Calculated properties

TaW3Si3Ge (Pmm2), -2.4% biaxial strain in the (100) plane by DFT-PBEsol -> mean density of states in a window of roughly ±0.2 eV centred on E<sub>F</sub> 0.555 states/eV per atom, strain energy 17.49 meV/atom, ⟨σ<sub>∥</sub>⟩ (tension positive) -7.346 GPa